Formula	Space group	Functional	Remark	Result
Cd3HgMg4S2Se6	Cm	DFT (PBEsol)	-	directional harmonic mean hole mass ⟨1/mh*⟩⁻¹ 0.304 m_e; Cd2Mg2SSe3–Hg2Mg2SSe3 mixing energy (P3m1 endmembers as reference) -2.441 meV atom⁻¹
CrF8Sc2	C2/m, No. 12	r2SCAN meta-GGA	doubtful	directional harmonic mean hole mass ⟨1/mh*⟩⁻¹ 3.562 m_e
AgC2K	P4_2/mmc, No. 131	r2SCAN meta-GGA	-	directional harmonic mean hole mass ⟨1/mh*⟩⁻¹ 1.966 m_e
ordered K2.5Li0.5Sb	R-3m, No. 166	r2SCAN meta-GGA	doubtful	directional harmonic mean hole mass ⟨1/mh*⟩⁻¹ 1.248 m_e
Mg2Cd2HgSeTe4	C2	TASK	-	directional harmonic mean hole mass ⟨1/mh*⟩⁻¹ 0.431 m_e
CdK2P2Rb2	R-3m, No. 166	DFT (PBEsol)	-	directional harmonic mean hole mass ⟨1/mh*⟩⁻¹ 1.904 m_e; GH 7.96 GPa; Young's modulus (Voigt–Reuss–Hill average) 20.51 GPa; single-crystal elastic constant C11 28.53 GPa; single-crystal elastic constant C12 11.12 GPa
In3AsS3	Cm	rMS-RPBEl	-	directional harmonic mean hole mass ⟨1/mh*⟩⁻¹ 0.650 m_e
Cd3HgSeTe3	Cm	r2SCAN meta-GGA	-	directional harmonic mean hole mass ⟨1/mh*⟩⁻¹ 0.149 m_e